DFT results

Si-substituted GaSb (F-43m, 3.12% Si occupancy on the Sb site, 5.5×10²⁰ cm⁻³), periodically repeated neutral impurity, at the pure host's r2SCAN+rVV10 lattice constants, SOC not included | TASK on r2SCAN geometries (remark: the same calculation in HSE06 missed its lab check) | upward shift of the absorption onset energy: 0.511 eV | hole optical effective mass: 0.309 m0 | unscreened Drude plasma energy: 1.57 eV